Simulation summary

## Mo(Y) Σ3 (111)/[1-10] symmetric tilt grain boundary, bcc Mo host with Y at the boundary, 1 solute atom per 0.69 nm²
DFT (PBEsol) results
remark: only its sign in r2SCAN was checked against measurements
Rice-Wang change in the work of separation per solute atom (negative if embrittling) (solute left where the cleavage finds it): -0.26 eV